Calculated properties

At the SCAN level, AlGaNAs (space group No. 25) shows an electronic DOS in a window of about ±0.4 eV centered on the Fermi energy of 0.113 states/eV per atom.